According to DFT-r2SCAN, Ca$_{4}$As$_{2}$S [I$\bar{4}$2d, tetragonal] (calculated at 600 K) has a cubic anharmonic force as a percentage of the harmonic force at classical thermal displacements of 24, a percent 4-phonon contribution to τ⁻¹ of heat-carrying phonons of 26 and a percent of lattice heat conduction due to interband phonon tunneling of 38.